According to phonons at Γ and the response to a field (r2SCAN), Sc3Au3Sb4 (space group I-43d) (temperature: 300, bands: hse06, carriers: holes, doping: 19) has a static dielectric constant used in AMSET of 40.5 and an effective POP energy of 18 meV.

At the phonons at Γ and the response to a field (r2SCAN+rVV10) level, Sn2Ge3Te5 (space group R3m) (temperature: 600, bands: hse06, carriers: electrons, doping: 19) shows a static dielectric constant used in AMSET of 167.2 and an effective POP energy of 17 meV.